Calculated properties

Task: estimate the scalar-relativistic MP2 result for an isolated pair of neutral Cr and La atoms (lowest electronic state found, relative to the separate atoms) (remark: not checked against measurements; less sure, as one determinant describes the pair poorly; far from CCSD(T), as second order isn't enough).
Answer: potential energy of interaction with the atoms 1.6 Å apart 4.277 eV

Q: What does r2SCAN-D4//PBE0-D3(BJ) give for the gas-phase reaction HfCl(NH2)3 → Hf(NH2)3 + Cl (remark: not checked against measurements)?
A: The BDE at 298 K is 527.1 kJ mol⁻¹.

Task: estimate the a collision-limit estimate on r2SCAN-D4//PBE0-D3(BJ) result for the gas-phase reaction SiMe3(CH2tBu) → SiMe3 + CH2tBu (remark: not checked against measurements).
Answer: log10 k∞ (s⁻¹), upper bound, 200 °C -16.5, log10 k∞ (s⁻¹), upper bound, 300 °C -10.1 and log10 k∞ (s⁻¹), upper bound, 400 °C -5.5

Task: estimate the PBE0-D3(BJ)//ωB97X-D3(BJ) result for the gas-phase dissociative electron attachment e⁻ + IrCp(CO)(NMe3) → Ir(CO)(NMe3) + Cp⁻ (remark: not checked against measurements).
Answer: thermochemical threshold at 0 K 1.26 eV

Q: What does r²SCAN give for an O atom (bonded to 3 In; 3.54 Å from the defect) at an O vacancy holding one H (charge +1; as H on metal; the missing O was bonded to 4 In; nearest metals In at 1.9 Å, In at 2.3 Å, In at 2.3 Å, In at 2.4 Å and In at 3.8 Å) in amorphous InGaZnO_x (In/Ga/Zn molar ratio 5/1/6) (remark: not checked against measurements; a learned potential made the glass; without the cell's charged background, about 0.2 eV higher per unit of positive charge; with the core hole its sign may differ)?
A: The initial-state ΔBE(O 1s) vs. the O mean in the defect-free film is -0.27 eV and the O 1s BE shift (initial state only, same atom, defective minus pristine) is 0.09 eV.

Task: estimate the a mean-field microkinetic model on rev-vdW-DF2 (worse than guessing on published processes) result for thermal ALD of CoSi2 on its own Si-terminated (111) face with [CoCl2(tmeda)] in the first half-cycle and Si3H8 in the second (doses: 10 Pa for 2 s then 100 Pa for 10 s, with 5 s purges, tmeda: tetramethylethylenediamine) (remark: this model missed its lab check; growth from the precursor alone may be false; the precursor already loosens a ligand as it lands; the model has no sink for the precursor's carbon, so any that stays limits growth; some by-products' volatility is assumed; saturation is unsure, as dense layers rebuild the surface; the precursor may go on decomposing, so the real window may end far lower; a dose's limit may be the assumed depth at some temperatures).
Answer: lower bound of the atomic layer deposition temperature window, scanned over 50–400 °C 175 °C

Q: What does transition-state theory on HSE06-D3(BJ)//r2SCAN+rVV10 with a ωB97M-V cluster correction give for the etch step (*CH2)(*O)2SiF + HF(g) + H2O(g) → (*CH2)(*O)SiF2 + *OH + H2O(g) (HF breaking the Si-O back bond, with H2O as the proton's relay; CH2 in place of one of the site's O neighbours) on hydroxylated (101) face of α-cristobalite (SiO2) bearing 4.9 Q³ silanols per nm² (1.63 nm² supercell) (remark: r2SCAN+rVV10 missed its lab check on barriers; the products lie above the transition state)?
A: The log10 of the elementary-step rate constant in s⁻¹ from the adsorbed state at T = 25 °C is -13.8, the log10 of the elementary-step rate constant in s⁻¹ from the adsorbed state at T = 250 °C is -3.2 and the log10 of the elementary-step rate constant in s⁻¹ from the adsorbed state at T = 600 °C is 2.3.

Q: What does PBEsol give for perovskite CaTiO3 with 1 Ti replaced by Sn in a supercell of 8 formula units (unstressed) (remark: not checked against measurements)?
A: The ΔEf w.r.t. 0.875 CaTiO3 + 0.125 CaSnO3 (both perovskite) is 23.5 meV per formula unit.

Q: What does ωB97M-V//ωB97X-D3(BJ) give for the reaction of MoO2F2 with HCl to form MoO2ClF and HF in the gas phase (remark: this method missed its lab check on transition metals' reaction enthalpies)?
A: The enthalpy change of the reaction at 298 K is 4.0 kJ mol⁻¹, the molar Gibbs energy change on reaction at 100 °C and a pressure of 1 bar is 2.5 kJ mol⁻¹, the molar Gibbs energy change on reaction at 200 °C and a pressure of 1 bar is 2.1 kJ mol⁻¹, the molar Gibbs energy change on reaction at 300 °C and a pressure of 1 bar is 1.6 kJ mol⁻¹ and the molar Gibbs energy change on reaction at 400 °C and a pressure of 1 bar is 1.1 kJ mol⁻¹.

Task: estimate the harmonic transition-state theory on rev-vdW-DF2 result for the elementary step CH2N(C)CH2* → CH2NC* + CH2* on Ni-terminated δ-phase Ni2Si(100) (b < a < c setting) (remark: this method missed its lab check on barriers).
Answer: log10 of the forward rate constant in s⁻¹ at 200 °C 2.3, log10 of the forward rate constant in s⁻¹ at 300 °C 4.4, log10 of the forward rate constant in s⁻¹ at 400 °C 5.9 and log10 of the reverse rate constant in s⁻¹ at 300 °C, per site at unit coverages 0.1

Task: estimate the LDA result for polar orthorhombic (Pca21) ZrO2 with Sr on 6.25% of the cation sites and compensating vacancies on 3.12% of the O sites (stress-free, one quasi-random Zr30Sr2O62 cell, lowest unconstrained path found for polarization reversal in 32 formula units) (remark: not checked against measurements).
Answer: activation barrier for ferroelectric switching 22.9 meV per formula unit

Task: estimate the PBEsol (partly with r2SCAN force constants) + T-matrix and Boltzmann transport result for Mg on Zr's site in monoclinic ZrO2 [P21/c] (charge -2, no free-carrier scattering, averaged over directions) (remark: the same calculation in r2SCAN missed its lab check on dopants that give free carriers; the defect's scattering is probably a little low; the host's anharmonic force constants fit less well than usual).
Answer: defect concentration giving ΔκL/κL,0 = −10% at 300 K 6.6e+19 cm⁻³ and defect concentration giving ΔκL/κL,0 = −50% at 300 K 1e+21 cm⁻³

Q: What does r²SCAN give for Au [Fm-3m] (tensile axis ∥ [111], all other σij = 0) (remark: past the first instability in r2SCAN)?
A: The volume change at 18.8% tensile strain is 8.2 % and the volume change at 20% tensile strain is 9.0 %.

Task: estimate the PBEsol result for a 4-atom Mn cluster on Cu(111) (unreacted with the surface) (remark: the same calculation in r2SCAN+rVV10 missed its lab check).
Answer: energy of the heaped or upright form less the flat-lying form 0.96 eV

Task: estimate the r2SCAN+rVV10//rev-vdW-DF2 result for the surface reaction CH3CH(CH3)NC(CH3)(O)NC(CH3)CH3_ads → CH3CH(CH3)NC(CH3)O_ads + CH3C(CH3)N_ads over Co(0001) (remark: not checked against measurements).
Answer: ΔE of reaction with adsorbates at infinite separation -1.62 eV

Q: What does optB88-vdW//rev-vdW-DF2 give for the dissociation of adsorbed Ru(acac)3 into adsorbed Ru(acac)2 and adsorbed acac on Ru(10-11) (acac: acetylacetonate) (remark: the same calculation in rev-vdW-DF2 missed its lab check; close to its periodic image, so may depend on the cell's size)?
A: The intrinsic activation energy of the surface step, from the adsorbed reactant is 0.43 eV.

Task: estimate the unimolecular rate theory on PBE0-D3(BJ) result for gaseous AlH2(MeCp) (partial pressure 10 Pa in 100 Pa of N2) (remark: the same calculation in ωB97M-V missed its lab check on main-group rates).
Answer: log10 of the upper-bound overall first-order rate of one-step unimolecular decomposition in s⁻¹ at 100 °C -14.0, log10 of the upper-bound overall first-order rate of one-step unimolecular decomposition in s⁻¹ at 200 °C -8.2, log10 of the upper-bound overall first-order rate of one-step unimolecular decomposition in s⁻¹ at 300 °C -4.4, log10 of the upper-bound overall first-order rate of one-step unimolecular decomposition in s⁻¹ at 400 °C -1.8 and temperature for an upper-limit total one-step unimolecular decomposition rate of 0.01 s⁻¹ 390 °C

Task: estimate the LAK on r2SCAN geometries result for a Zn atom (bonded to 4 O; to 5 O without the defect; 3.80 Å from the defect) at an O vacancy (charge 0; the missing O was bonded to 2 Ga and 1 Zn; nearest metals Ga at 1.4 Å, Ga at 1.6 Å, Zn at 1.7 Å, Ga at 3.1 Å and Ga at 3.5 Å) in amorphous InGaZnO_x (In/Ga/Zn molar ratio 1/1/4) (remark: such values missed their lab check; a learned potential made the glass).
Answer: ⁶⁷Zn NQCC (C_Q) -8.5 MHz

Task: estimate the r2SCAN on PBEsol geometries result for O atoms dispersed at random in the lattice interstices of MoSi2 [I4/mmm] (concentration of 3.2 per 100 host sites).
Answer: approximate Mo share of the projected DOS at the Fermi level 80 %, approximate Si share of the projected DOS at the Fermi level 19 % and approximate O share of the projected DOS at the Fermi level 1 %

Task: estimate the scalar-relativistic r2SCAN result for an isolated pair of neutral Ta and Tl atoms (lowest electronic state found, head-on collision, by centre-of-mass energy) (remark: not checked against measurements).
Answer: internuclear separation at closest approach for E = 300 eV 1.022 angstrom, internuclear separation at closest approach for E = 1000 eV 0.779 angstrom and internuclear separation at closest approach for E = 3000 eV 0.588 angstrom

Q: What does r2SCAN+rVV10 give for a surface Mo atom (bonded to 10 Mo, and to C and O of the adsorbate; 0.1 Å above the adsorbate-free surface's top heavy atom) beside reacted COS (split into CO (on Mo) and S (on Mo)) on bare Mo(110) surface (coverage = 0.89/nm2) (remark: other products may be lower)?
A: The shortest Mo-Mo bond distance is 2.69 angstrom, the d_max(Mo–Mo) is 3.14 angstrom, the bond length between surface Mo and adsorbate C is 2.23 angstrom and the bond length between surface Mo and adsorbate O is 2.29 angstrom.

Task: estimate the HSE06-D3//r2SCAN+rVV10 result for HF adsorbed on zinc-blende ZnS(110), with one H2S for each top Zn, a third of them split into SH and H (molecular adsorbate, areal density 0.82 nm⁻²) (remark: not checked against measurements; the surface is metastable, as it has a lower form).
Answer: adsorption energy (negative if bound) -0.52 eV

Task: estimate the ωB97X-D3(BJ) result for gaseous TaCl4(OMe)⁻ (doublet, anion of: tetrachloro(methoxo)tantalum).
Answer: minimum center–ligand bond length r(Ta–Cl) 2.360 angstrom, longest center-to-ligand Ta–Cl distance 2.436 angstrom, R_Ta–O 1.869 angstrom, θ_min(Cl–Ta–Cl) 89 °, widest Cl–Ta–Cl angle 179 ° and θ_min(Cl–Ta–O) 88 °

Task: estimate the CCSD(T)//ωB97X-D3(BJ) result for the gas-phase dissociative ionization e⁻ + GaF3(C2H4) → GaF3 + C2H4⁺ + 2 e⁻ (remark: not checked against measurements).
Answer: thermochemical threshold at 0 K 11.15 eV

Q: What does binary-encounter-Bethe (BEB) theory on Hartree-Fock orbitals with an ωB97M-V threshold give for gaseous Ag(dmae) (name: (2-dimethylaminoethoxo)silver) (remark: not checked against measurements; Hartree-Fock's electronic state may differ from DFT's)?
A: The total electron-impact ionization cross section at the peak is 19.8 Å² and the position of the maximum in the electron ionisation cross-section is 82 eV.

Q: What does HSE06 on r2SCAN geometries give for an O atom (bonded to 1 In, 1 Ga and 1 Zn; 3.40 Å from the defect) at an O vacancy (charge 0; the missing O was bonded to 2 Ga and 1 Zn; nearest metals Zn at 1.6 Å, Ga at 1.8 Å, Ga at 1.8 Å, Zn at 3.2 Å and In at 3.4 Å) in InGaZnO4 quenched into the amorphous state at 270 K ps⁻¹ (remark: such values missed their lab check; a learned potential made the glass)?
A: The ¹⁷O quadrupolar coupling constant C_Q is -5.37 MHz.

Q: What does r2SCAN+rVV10 give for the etch step (*Si)SiF3 + H2O(g) → *SiH + SiF3(OH)(g) (H2O breaking the last Si-Si back bond; once the site has reacted with 2 HF) on Si(110), with one H on each top Si atom (1.25 nm² cell) (remark: its k-points omit Γ, so the gap may be too wide)?
A: The pre-reaction highest occupied energy level of the slab with respect to vacuum is -5.54 eV and the energy of the lowest unoccupied state of the initial slab, referenced to vacuum is -3.48 eV.

Q: What does PBE0-D3(BJ)//ωB97X-D3(BJ) give for the gas-phase dissociation SnMe2 → SnMe + CH3 (remark: not checked against measurements)?
A: The bond dissociation energy at 0 K is 2.30 eV.

Q: What does scalar-relativistic LDA give for an isolated system of one neutral chlorine atom and one neutral zirconium atom (lowest-energy state found, with respect to the isolated atoms) (remark: not checked against measurements)?
A: The potential energy of interaction with the atoms 2 Å apart is -4.940 eV.

Q: What does CCSD(T)//ωB97X-D3(BJ) give for the gas-phase diatomic NS dissociating to N + S (remark: not checked against measurements)?
A: The bond dissociation energy at 0 K is 4.71 eV.

Q: What does one-shot HSE06 on r2SCAN+rVV10 orbitals and geometries give for an unsupported 5-cation-layer Hf0.5Zr0.5O2 (101) slab cleaved from the tetragonal P42/nmc phase (3.6 × 3.6 × 5.2 Å cell setting, Hf/Zr ordered in alternate layers, 4 excess O bound as peroxide per 45 Å² of each surface) (remark: this method missed its lab check; it may have no barrier to the lower form; only metastable; the k-mesh can miss a band edge)?
A: The bulk-based ionization potential (IP) of the surface with higher E_vac is 8.98 eV and the ionisation energy I from bulk Ev at the face with lower E_vac is 8.52 eV.

Q: What does scalar-relativistic r2SCAN give for an isolated system of one neutral magnesium atom and one neutral bismuth atom (lowest electronic state located, positive if the negative end points away from Bi)?
A: The electric dipole moment at an internuclear distance of 0.6 Å is 0.65 D, the electric dipole moment at an internuclear distance of 0.7 Å is 1.46 D, the electric dipole moment at an internuclear distance of 0.8 Å is -0.75 D, the electric dipole moment at an internuclear distance of 0.9 Å is -0.82 D, the electric dipole moment at an internuclear distance of 1 Å is -0.75 D and the electric dipole moment at an internuclear distance of 1.1 Å is -1.03 D.